DFT results

Task: estimate the GLLB-SC result for AlBN₂ (Cm).
Answer: orientationally averaged effective hole mass (harmonic average) 0.826 mₑ

Task: estimate the r2SCAN result for rocksalt caesium fluoride (Fm3̄m) ((001)-plane biaxial strain: -3%, cell clamped out of plane).
Answer: orientationally averaged effective hole mass (harmonic average) 1.675 mₑ and average in-plane stress (tensile positive) -2.494 GPa